DFT results

Q: What does r2SCAN meta-GGA give for the Mössbauer hyperfine parameters of 189Os in Er₃Os₄Ge₁₃ [Pm-3n]?
A: The signed quadrupole coupling constant (QCC) of Os is 2.02 mm/s, the main component V_zz of the EFG tensor at Os is 2.83 ×10²¹ V/m² and the EFG asymmetry (Os) is 0.00.

Q: What does r2SCAN with HSE06 band edges give for a substitutional Gd impurity at the La site (GdLa) in Ba₂LaTaO₆ [C2/m] (in the growth that favours it most) (remark: further charges may be stable)?
A: The defect formation energy at the valence band maximum (q = 0) is 0.15 eV.

Task: estimate the r2SCAN meta-GGA result for the 197Au Mössbauer spectrum of La4AgAu [P4/mcc].
Answer: EFG asymmetry (Au) 0.00

Task: estimate the r2SCAN meta-GGA result for the 197Au Mössbauer spectrum of SrAuAl [P213].
Answer: quadrupole splitting (QS) at the Au site 3.64 mm/s, main component V_zz of the EFG tensor at Au 34.3 ×10²¹ V/m² and EFG asymmetry (Au) 0.00

Task: estimate the r2SCAN meta-GGA result for La2IrIn [P4/mmm].
Answer: main component V_zz of the EFG tensor at Ir 7.16 ×10²¹ V/m² and EFG asymmetry (Ir) 0.00

Task: estimate the r2SCAN+rVV10 result for Na₂CePuSe₄ [P2/m].
Answer: mean Na Bader volume 9.7 Å3, mean Ce Bader volume 21.0 Å3, mean Pu Bader volume 21.6 Å3 and mean Se Bader volume 38.2 Å3

Q: What does r2SCAN+rVV10 give for Cs₄AgAuP₂ [C2/m]?
A: The main component V_zz of the EFG tensor at Au is -59.6 ×10²¹ V/m², the EFG asymmetry (Au) is 0.00, the absolute value of eQV_zz/h at the gold nucleus is 789 MHz and the highest pure quadrupole resonance frequency of gold is 394 MHz.

Q: What does r2SCAN meta-GGA give for zinc selenide [P6₃mc]?
A: The polaron effective mass m_p* (holes) is 1.2 m_0.